formula & symmetry & system & functional & largest shift of a host atom [Å] \\
\hline
MgY$_{8}$S$_{4}$ (magnesium yttrium sulfide) & C2/m, no. 12 & neutral C in an interstitial position, 26-atom cell & DFT (r2SCAN) & 0.391 \\